Calculated properties

Ru4Co2PdNi in No. 38 | PBEsol+DMFT | largest lasting magnetic moment of any d shell in the paramagnetic regime 0.739 μB | maximum instantaneous local moment of a d shell 1.640 μB | quasiparticle mass renormalisation 1.721
Ti5VSn2O2 in No. 38 | PBEsol+DMFT | largest lasting magnetic moment of any d shell in the paramagnetic regime 0.500 μB | maximum instantaneous local moment of a d shell 1.977 μB | quasiparticle mass renormalisation 1.349
Ni6In2SnSb in No. 187 | PBEsol+DMFT | largest lasting magnetic moment of any d shell in the paramagnetic regime 0.091 μB | maximum instantaneous local moment of a d shell 0.988 μB | quasiparticle mass renormalisation 1.397
Ti2CrPt9 in P4/mmm, -3% biaxial strain in the (110) plane, other dimensions held | PBEsol+DMFT | largest lasting magnetic moment of any d shell in the paramagnetic regime 3.650 μB | maximum instantaneous local moment of a d shell 3.852 μB
NbCr3C4 in No. 221, (001) biaxial strain, ε = -2% | PBEsol+DMFT | largest lasting magnetic moment of any d shell in the paramagnetic regime 0.712 μB | maximum instantaneous local moment of a d shell 2.020 μB | quasiparticle mass renormalisation 1.730
HfZr2Ni4Ge2Si2 in No. 71 | PBEsol+DMFT | largest lasting magnetic moment of any d shell in the paramagnetic regime 0.056 μB | maximum instantaneous local moment of a d shell 1.003 μB | quasiparticle mass renormalisation 1.166
Fe2Co3Mn4 in No. 12 | PBEsol+DMFT | largest lasting magnetic moment of any d shell in the paramagnetic regime 0.845 μB | maximum instantaneous local moment of a d shell 2.219 μB | quasiparticle mass renormalisation 1.860
hexagonal chromium disilicide, uniaxial strain ε = -2% along [11-20] | PBEsol+DMFT | largest lasting magnetic moment of any d shell in the paramagnetic regime 0.044 μB | maximum instantaneous local moment of a d shell 1.795 μB
rutile vanadium dioxide, +4.5% shear deformation between [001] and [100] | PBEsol+DMFT | largest lasting magnetic moment of any d shell in the paramagnetic regime 0.646 μB | maximum instantaneous local moment of a d shell 1.574 μB | quasiparticle mass renormalisation 2.018
TlCuF3 in Pm-3m | PBEsol+DMFT | largest lasting magnetic moment of any d shell in the paramagnetic regime 0.962 μB | maximum instantaneous local moment of a d shell 0.982 μB
Fe3Ni5 in No. 123, external pressure of 6 GPa | PBEsol+DMFT | largest lasting magnetic moment of any d shell in the paramagnetic regime 2.141 μB | maximum instantaneous local moment of a d shell 2.536 μB
Fe2YO in No. 74 | PBEsol+DMFT (remark: doubtful: the result may have an error that comes from the set-up or the analysis) | largest lasting magnetic moment of any d shell in the paramagnetic regime 1.223 μB | maximum instantaneous local moment of a d shell 2.025 μB | quasiparticle mass renormalisation 2.721
CrSn2O6 in No. 136 | PBEsol+DMFT | largest lasting magnetic moment of any d shell in the paramagnetic regime 2.016 μB | maximum instantaneous local moment of a d shell 2.336 μB
Ca2Ni6SnC in No. 166, (0001) biaxial strain, ε∥ = +2.4%, ε⊥ = 0 | PBEsol+DMFT | largest lasting magnetic moment of any d shell in the paramagnetic regime 0.072 μB | maximum instantaneous local moment of a d shell 0.986 μB | quasiparticle mass renormalisation 1.397
CoAg7 in No. 225, keeping the CoPd7 lattice | PBEsol+DMFT | largest lasting magnetic moment of any d shell in the paramagnetic regime 1.729 μB | maximum instantaneous local moment of a d shell 1.882 μB | quasiparticle mass renormalisation 5.552
CuAgIrBr6 in R3, +2.4% biaxial strain in the (0001) plane, other dimensions held | PBEsol+DMFT | largest lasting magnetic moment of any d shell in the paramagnetic regime 0.000 μB | maximum instantaneous local moment of a d shell 0.088 μB | quasiparticle mass renormalisation 1.000
SnV3S5Te3 in No. 156 | PBEsol+DMFT | largest lasting magnetic moment of any d shell in the paramagnetic regime 0.691 μB | maximum instantaneous local moment of a d shell 1.958 μB | quasiparticle mass renormalisation 1.588
CrMnPt6 in No. 123 | PBEsol+DMFT | largest lasting magnetic moment of any d shell in the paramagnetic regime 3.917 μB | maximum instantaneous local moment of a d shell 4.027 μB
B20 manganese monosilicide, external pressure of 10 GPa | PBEsol+DMFT | largest lasting magnetic moment of any d shell in the paramagnetic regime 0.527 μB | maximum instantaneous local moment of a d shell 1.892 μB | quasiparticle mass renormalisation 1.656
ordered Hf0.5Zr0.5VSe4 in No. 10, external pressure of 3 GPa | PBEsol+DMFT | largest lasting magnetic moment of any d shell in the paramagnetic regime 0.903 μB | maximum instantaneous local moment of a d shell 1.992 μB | quasiparticle mass renormalisation 1.808
Ti3MoCo2Si2Ge in No. 44 | PBEsol+DMFT | largest lasting magnetic moment of any d shell in the paramagnetic regime 0.202 μB | maximum instantaneous local moment of a d shell 1.711 μB | quasiparticle mass renormalisation 1.296
TaVSSe3 in No. 156, keeping the TaSnSSe3 lattice | PBEsol+DMFT | largest lasting magnetic moment of any d shell in the paramagnetic regime 1.321 μB | maximum instantaneous local moment of a d shell 2.136 μB | quasiparticle mass renormalisation 2.035
MoSnS2Te2 in P-3m1 | PBEsol+DMFT | largest lasting magnetic moment of any d shell in the paramagnetic regime 0.077 μB | maximum instantaneous local moment of a d shell 1.773 μB | quasiparticle mass renormalisation 1.052
FeGa12 in No. 204 | PBEsol+DMFT | largest lasting magnetic moment of any d shell in the paramagnetic regime 0.506 μB | maximum instantaneous local moment of a d shell 1.901 μB | quasiparticle mass renormalisation 1.252